Computed values

Formula  Symmetry  Theory  Result  measured
rutile FeO2  -  revTPSS  density 5.50 g/cm³  -
Ni2SiTe4  R-3m, #166  r2SCAN+rVV10  density 7.08 g/cm³; energy above competing phases 36 meV/atom; cohesive energy 3.73 eV/atom; states at Fermi level 0.55 per eV per atom  -
Ni2CuBiO6  R-3, #148  r2SCAN+U+rVV10  density 7.54 g/cm³; energy above competing phases 33 meV/atom  -
Mn2Ba2O5  I41/amd, #141  r²SCAN  density 5.27 g/cm³; cohesive energy 5.22 eV/atom  -
CrSi3  C2/m, #12  r²SCAN  density 4.16 g/cm³; energy above competing phases 104 meV/atom; cohesive energy 4.47 eV/atom; states at Fermi level 0.11 per eV per atom  -
rock salt YAs  -  r2SCAN+rVV10  density 5.56 g/cm³; cohesive energy 5.53 eV/atom; states at Fermi level 0.08 per eV per atom  density 5.59 g/cm³ (cubic), cohesive energy 1043 kJ/mol (heats of formation)
MoHf2O7  P-1, #2  r2SCAN+rVV10  density 7.89 g/cm³; energy above competing phases 82 meV/atom; cohesive energy 7.01 eV/atom  -
InCuBa2S4  Pna21, #33  r²SCAN  density 4.67 g/cm³; energy above competing phases 18 meV/atom; cohesive energy 4.31 eV/atom  -
TaCuBa2Te5  Pm, #6  r²SCAN  density 6.25 g/cm³; energy above competing phases 77 meV/atom; cohesive energy 4.09 eV/atom; states at Fermi level 0.30 per eV per atom  -
Zr3O2  P3121  r²SCAN  density 6.69 g/cm³; energy above competing phases 18 meV/atom; cohesive energy 6.89 eV/atom; states at Fermi level 0.22 per eV per atom  -
Fe2NiSiO6  P21/c, #14  r2SCAN+U  density 4.67 g/cm³; energy above competing phases 55 meV/atom  -
FeSr2LiN2  P42/mnm, #136  r²SCAN  density 4.05 g/cm³; energy above competing phases 1 meV/atom; cohesive energy 3.87 eV/atom  -